Simulation summary

Within HSE06 at r2SCAN's lattice, C on N's site next to S on N's site in wurtzite AlN (P63mc) (charge 0, Cs symmetry) is found to have an average C–Al bond length over 4 bonds to the defect C of 1.894 angstrom.